## pristine molybdenum (110) substrate, S atom (in CH3S; bonded to C, and to 3 Mo of the surface) of reacted MeSH (split into CH3S (on Mo) and H (on Mo)), adsorption density 0.89 nm⁻²
r²SCAN on r²SCAN+rVV10 geometries results
remark: other products may be lower
ground-state q<sub>Bader</sub>(S): -0.66 e
final-state partial charge on S from Bader analysis, including the charge of the core hole: -0.55 e
extra electrons in the adsorbate's Bader volumes with the core hole relative to the ground state (overestimate of charge transfer): 0.77

## amorphous HfO<sub>2</sub> surface with OH at an areal density of 6.7 nm⁻², S atom (in ClOS; bonded to O and Cl, and to O of the surface; accepting an H bond from O) of reacted SOCl2 (split into ClO2S (with O from the slab, on Hf) and Cl (on Hf)), adsorption density 0.84 nm⁻²
r²SCAN on r²SCAN+rVV10 geometries results
remark: one small patch, and a learned potential made the glass; other products may be lower
ground-state q<sub>Bader</sub>(S): 2.23 e

## clean TiN(100), S atom (bonded to H and C, and to Ti of the surface) of intact adsorbed EtSH, adsorption density 0.86 nm⁻²
r²SCAN on r²SCAN+rVV10 geometries results
ground-state q<sub>Bader</sub>(S): -0.06 e
final-state partial charge on S from Bader analysis, including the charge of the core hole: -0.20 e
extra electrons in the adsorbate's Bader volumes with the core hole relative to the ground state (overestimate of charge transfer): 0.86

## 2H-WS2 (P63/mmc), vacancy of W next to a vacancy of W, 2H polytype, at the measured lattice, charge 0
DFT-r2SCAN results
S Bader charge (one atom, 3.4 Å from the defect center): -0.63 e
S Bader charge (one atom, 3.5 Å from the defect center): -0.55 e
S Bader charge (one atom, 3.6 Å from the defect center): -0.60 e
W Bader charge (one atom, 3.7 Å from the defect center): 1.45 e
S Bader charge (one atom, 3.7 Å from the defect center): -0.63 e
S Bader charge (one atom, 3.9 Å from the defect center): -0.69 e